{"compound": "W", "space_group": "Im-3m, #229", "system": "ordered alloy formed by replacing 1 out of every 16 W atoms with Nb, W15Nb cell in Pm-3m, no net charge, uniaxial-stress tension in [100], other stress components zero", "method": "r2SCAN", "remark": "not checked against measurements; earlier instabilities weren't tested", "tensile σ_ideal (first true-stress peak) [GPa]": 32.6, "ε_eng at peak tensile stress [%]": 17.5}
{"compound": "the aqueous equilibrium [Au(C2O4)(H2O)2]⁺ + C2O4²⁻ ⇌ [Au(C2O4)2]⁻ + 2 H2O", "system": "ligand, in any protonation state: oxalate", "method": "r2SCAN-D4/SMD//B3LYP-D4 with 12 explicit outer waters", "remark": "the same calculation in ωB97M-V/SMD missed its lab check; the method's mean absolute error on like measurements is 2.9 log units", "decadic logarithm of the complexation constant at 25 °C": 7.3}
{"compound": "an O vacancy near the interface of amorphous HfO2 on amorphous Al2O3", "system": "1.9 Å into the amorphous Al2O3 from interface 1, at a site bonded to 3 Al", "method": "HSE06", "remark": "one site in one model; not converged with the cell's size; a lower structure may be missing; this method missed its lab check", "Fermi level above the amorphous HfO2 VBM at which charge states +2 and 0 have equal formation energy [eV]": 3.89, "separation between the amorphous HfO2 conduction-band edge and the +2/0 trap level, EC − Et [eV]": 1.67, "Fermi level above the amorphous Al2O3 VBM at which charge states +2 and 0 have equal formation energy [eV]": 3.96, "separation between the amorphous Al2O3 conduction-band edge and the +2/0 trap level, EC − Et [eV]": 1.47}
{"compound": "the product complex of the gas-phase protolysis Si(OCH3)2(OH)2 + H2O → Si(OCH3)(OH)3 + CH3OH", "system": "singlet", "method": "ωB97X-D3(BJ)", "silicon–oxygen distance for the bond that the reaction cleaves [Å]": 3.35, "Mayer bond order for the silicon–oxygen bond that undergoes cleavage in the reaction": 0.03, "hydrogen–oxygen distance for the bond that the reaction cleaves [Å]": 3.70, "Mayer bond order for the hydrogen–oxygen bond that undergoes cleavage in the reaction": 0.00, "Si-O internuclear distance for the bond formed in going from reactants to products [Å]": 1.64, "Mayer bond order (MBO) of the Si–O bond created during the reaction": 1.26}
{"compound": "a-InZnO (In:Zn = 1:2)", "system": "Zn atom (bonded to 5 O; to 4 O without the defect; 2.70 Å from the defect) at an O vacancy (charge +2; the missing O was bonded to 2 In and 2 Zn; nearest metals Zn at 2.2 Å, Zn at 2.7 Å, In at 2.8 Å, In at 3.0 Å and Zn at 3.1 Å)", "method": "r2SCAN", "remark": "such values missed their lab check; a learned potential made the glass; the sign means little, as η is near 1", "zinc-67 quadrupolar coupling C_Q [MHz]": -22.0, "quadrupole asymmetry parameter η": 0.94}
{"compound": "bare Cu(100)", "system": "gain peak (mostly the antisymmetric deformation of CH3 bonded to N) in the infrared difference spectrum (after less before, reacting groups only, field normal to the surface, 20 cm-1 line width) of the step SiMe3(NMe2) → SiMe3* + NMe2*, 1.0 nm² cell", "method": "r2SCAN+rVV10", "remark": "such values missed their lab check in r2SCAN+rVV10; the product may have lower forms", "harmonic vibrational frequency [1/cm]": 1482}
{"compound": "amorphous In-Ga-Zn oxide (In:Ga:Zn = 1:4:1)", "system": "O atom (bonded to 1 In and 2 Ga; 2.76 Å from the defect) at interstitial H (charge -1; as H on metal; nearest metals Zn at 1.6 Å, Ga at 1.8 Å, Ga at 2.4 Å, Ga at 2.8 Å and Ga at 2.9 Å)", "method": "LAK on r2SCAN geometries", "remark": "such values missed their lab check; a learned potential made the glass; usually not the lowest form at this charge; includes a lasting rearrangement of the glass", "¹⁷O QCC (C_Q) [MHz]": 4.94}
{"compound": "gaseous Co(tBu-dad)2", "system": "name: bis(1,4-di-tert-butyl-1,4-diazabutadiene)cobalt", "method": "r2SCAN-D4//ωB97X-D3(BJ)", "remark": "not checked against measurements", "ionisation energy (vertical) [eV]": 5.56, "AIE [eV]": 5.61, "vertical electron affinity [eV]": 0.51, "EA_ad [eV]": 0.70, "first VDE of the corresponding monoanion [eV]": 0.82}
{"compound": "α-cristobalite SiO2(101) with a single-silanol density of 4.9 nm⁻²", "system": "reaction Ta-O-H* + ZnEt2 → Ta-O-ZnEt* + C2H6 (next cycle's ligand exchange; following O-H* + TaCl5 → O-TaCl4* + HCl and then O-TaCl4* + H2O → O-TaCl3(OH)* + HCl and then O-TaCl3(OH)* + H2O → O-TaCl2(OH)2* + HCl and then O-TaCl2(OH)2* + H2O → O-TaCl(OH)3* + HCl and then O-TaCl(OH)3* + H2O → O-Ta(OH)4* + HCl; the grafted Ta is bonded to one O and one OH of the surface), cell area 1.63 nm²", "method": "HSE06-D3(BJ)//r2SCAN+rVV10 with a ωB97M-V cluster correction", "remark": "r2SCAN+rVV10 missed its lab check on barriers", "barrier height ΔE‡ referenced to the adsorbed reactant state [eV]": 0.38, "energy of the transition state with respect to the infinitely separated reactants [eV]": -0.38, "reverse activation energy from an intermediate [eV]": 1.48, "overall energy barrier including desorption (largest rise from any state to a subsequent one) [eV]": 0.38}
{"compound": "monoclinic ZrO2", "space_group": "P21/c", "system": "Al on Zr's site next to interstitial H, charge -1, spin 1/2, about C1 symmetry, nucleus: Zr with 7 O at 2.07 to 2.32 Å, 3.32 Å from the atom with the most spin", "method": "r2SCAN on HSE06 geometries", "remark": "hardly checked against measurements for such a metal; this charge is never the stable one; the orbital term is left out, and may be large; the isotropic part lacks core polarization; in a test radical the isotropic part was over 25% off the all-electron value", "anisotropic component (A∥ − A_iso)/2 of the ⁹¹Zr hyperfine tensor [MHz]": -2.01}
{"compound": "MgO", "space_group": "Fm-3m, #225", "system": "nearest-neighbor Li_Mg–B_Mg pair, minimum-energy configuration at every charge state", "method": "HSE06", "remark": "the supercell may bias an open shell's anisotropy; a charge isn't stable at this strain; not checked against measurements", "formation energy relative to the unstrained crystal at +2% biaxial strain in the (001) plane, most stable orientation, defect charge -1, Fermi energy at the valence band edge [meV]": -131}
{"compound": "an O vacancy near the interface of Al2O3 on As-terminated In0.5Ga0.5As(001)", "system": "3.0 Å into the amorphous Al2O3 from interface 2, the lower As-terminated (001) face of In0.5Ga0.5As against Al2O3, at a site bonded to 3 Al", "method": "r2SCAN", "remark": "one site in one model; shallow levels aren't counted; includes a wider rearrangement of the stack", "charge state stable throughout the band gap of In0.5Ga0.5As [e]": 0.00}
{"compound": "Si-N bond scission by aqueous H3PO4 in Si(NH2)2(OH)-NHSiH3 (a model cluster for Si3N4)", "system": "3 additional explicit water molecules, 1 M etchant, associative mechanism", "method": "r2SCAN-D4/SMD//B3LYP-D4", "remark": "this method missed its lab check; probably overstates the barrier, as another protonated group would leave first; ωB97M-V's Si-N barriers are far below those from measured etch rates", "Gibbs free energy barrier at 25 °C (largest rise from the reactants or any preceding minimum) [kJ mol⁻¹]": 47.2}
{"compound": "GaN", "space_group": "P6_3mc, #186", "system": "cleavage along a (10-10) plane doped with B at Ga sites, wurtzite phase, B areal density 1.51 nm⁻², i.e. 1 per 4 in-plane primitive cells, no net charge, cleavage between atomic layers separated by 1.84 Å, mixed Ga/N termination on each side", "method": "r2SCAN+rVV10 on r2SCAN geometries", "remark": "not checked against measurements", "change in work of separation per B solute atom vs. the undoped crystal, without surface relaxation [eV]": 0.22, "rigid-block cohesive strength estimated at the separation of maximum traction in r2SCAN [GPa]": 39.4, "relative change in peak traction compared with the pure crystal, estimated at the r2SCAN peak opening [%]": 2.3}
{"compound": "CuCl(110)", "system": "ligand transfer Cl* + HI → I* + HCl, which hands I to a top Cu atom (originally bonded to 3 Cl), 1.60 nm² cell", "method": "rev-vdW-DF2//r2SCAN+rVV10", "remark": "not checked against measurements; includes a rearrangement after desorption; the whole slab distorted, so it may not be the real surface", "desorption energy of the volatile product [eV]": -0.21}
{"compound": "W-for-Ti substitutional defect at the coincidence heterointerface between C54 TiSi2(001) and Ru(0001)", "system": "0.79 nm² of interface per impurity atom, 1:3 surface cell coincidence, in-plane misorientation 29.9°, Ru slab strained by 2% and 1.4%, a axis shortest and c axis longest", "method": "PBEsol", "remark": "the same calculation in r2SCAN missed its lab check; an idealized interface, with no sites tried inside the Ru; the conductor would break within itself first", "Rice-Wang embrittlement energy per solute atom, signed negative for embrittlers and positive for cohesion enhancers, solute ending up on the TiSi2 fracture surface [eV]": 0.06}
{"compound": "diamond cubic Si", "space_group": "Fd-3m", "system": "Zn on Si's site next to interstitial Ni, in its lowest form at each charge", "method": "r2SCAN", "Ω_rel for q = -1 with EF at the valence-band maximum [Å3]": 6.6, "relaxation volume ΔV_rel of the -1 charge state, Fermi energy at the conduction band edge [Å3]": 9.4, "(dE_f/dε_∥)_min over orientations, (001) biaxial strain, tension positive, q = -1, EF = E_VBM [meV/%]": -64, "upper bound over defect orientations of the formation energy change per unit tensile biaxial strain in the (001) plane, charge -1, Fermi level at VBM [meV/%]": -24, "rate of change of the formation energy with uniaxial-stress tensile strain along [110], q = -1, Fermi energy at the valence band edge, lowest value over orientations [meV/%]": -53, "maximum strain derivative of the defect formation energy over orientations, uniaxial tension along [110], charge state -1, Fermi level at the VBM [meV/%]": 31}
{"compound": "O vacancy in the vicinity of the a-HfO2/a-La2O3 interface", "system": "0.5 Å into the amorphous HfO2 from interface 1, total charge 0, reaction: the O vacancy + H2 → 2 H on its cations", "method": "r2SCAN+rVV10", "remark": "one path at one site in one model; may include a change elsewhere in the stack; not checked against measurements", "energy of the final state with respect to the neutral site plus free H2 [eV]": -1.98}
{"compound": "monoclinic (P21/c) ZrO2 with uncompensated vacancies on 3.12% of the O sites", "system": "clamped to the polar phase's (111) plane at 0% biaxial strain, in its own lowest orientation, Zr32O62 cell", "method": "HSE06 on r2SCAN+rVV10 geometries", "remark": "not checked against measurements; the monoclinic phase is strongly distorted", "highest occupied energy level vs. that of the ferroelectric Pca2_1 film, aligned on the anions [eV]": 0.50, "CBM position referenced to the CBM of the polar Pca21 film, using anion alignment [eV]": 0.07}
{"compound": "TiO2", "space_group": "I4_1/amd, #141", "system": "anatase, shear system (010)[100], all other stress components zero", "method": "r2SCAN", "remark": "not checked against measurements; approximate; only a few wavevectors were tested", "ideal strength (true stress, limited by elastic instability) [GPa]": 9.89, "engineering shear strain at the onset of instability [%]": 15.1}
{"compound": "H-decorated O vacancy near the interface of amorphous Al2O3 on amorphous SiO2", "system": "1.7 Å from interface 1 on the amorphous SiO2 side", "method": "TASK", "remark": "one site in one model; the passivant doesn't stay bonded at the defect; the same calculation in HSE06 missed its lab check", "Fermi level above the amorphous Al2O3 VBM at which charge states +3 and +1 have equal formation energy [eV]": 1.04}
{"compound": "single Ru adatom at a square-microfacet (A-type) step on Ru(0001) with Ge occupying every third site along its edge", "method": "transition-state theory on RPBE with PBEsol's prefactor", "remark": "the same calculation in r2SCAN+rVV10 missed its lab check on barriers; functionals disagree on its spin; the added element's arrangement is assumed; the prefactor is assumed, and may be tenfold off", "frequency per pathway of exchange descent at the step edge at 25 °C [s⁻¹]": 1300, "frequency per pathway of exchange descent at the step edge at 100 °C [s⁻¹]": 99000, "frequency per pathway of exchange descent at the step edge at 250 °C [s⁻¹]": 1.4e+07, "frequency per pathway of exchange descent at the step edge at 400 °C [s⁻¹]": 2.2e+08}
{"compound": "amorphous Ga-Zn oxide (Ga:Zn = 5:1)", "system": "O atom (neighbours Ga at 1.84 Å (which has 4 O), Zn at 2.04 Å (3 O), Zn at 2.06 Å (4 O), Zn at 2.10 Å (5 O); 2.65 Å from the defect) at an O vacancy (charge 0; the missing O was bonded to 1 Ga and 2 Zn; nearest metals Ga at 1.5 Å, Zn at 1.6 Å, Zn at 2.5 Å, Ga at 3.2 Å and Ga at 3.5 Å)", "method": "HSE06 on r2SCAN geometries", "remark": "such values missed their lab check; a learned potential made the glass", "¹⁷O QCC (C_Q) [MHz]": -4.51, "quadrupole asymmetry parameter η": 0.12}
{"compound": "interstitial H near the interface of Si3N4 on Si(111)", "system": "0.3 Å into the Si from interface 1, bonded to 1 N at charge +1, bonded to 1 Si at charge -1, Fermi level at the VBM of Si, against H2 molecules", "method": "HSE06", "remark": "one site in one model; its depth differs with its charge; not checked against measurements", "formation energy of the +1 charge state [eV]": -0.67}